compound & case & theory & quadrupole coupling eQVzz/h of ⁶⁹Ga [MHz] & net spin on the atom (in its Voronoi cell) [electrons] \\
\hline
wurtzite gallium mononitride & complex formed by gallium-site tin and gallium-site cadmium, charge +1, spin 1/2, about Cs symmetry, nucleus: Ga with 4 N at 1.93 to 1.95 Å, 1.95 Å from the atom with the most spin & PBEsol on HSE06 geometries & 9.97 & 0.000 \\